DFT-r2SCAN predicts that orthorhombic As2O5 (temp. 600 K) has a third-order anharmonic force in classically sampled thermal configurations as a percent of the harmonic force of 18, a four-phonon scattering as a percentage of all scattering of heat-carrying phonons of 27 and a percentage of lattice thermal conductivity from wave-like tunnelling of 28.
DFT-r2SCAN predicts that BaCO3 (Pmmn) (at 300 K) has a third-order anharmonic force in classically sampled thermal configurations as a percent of the harmonic force of 13, a four-phonon scattering as a percentage of all scattering of heat-carrying phonons of 27 and a percentage of lattice thermal conductivity from wave-like tunnelling of 17.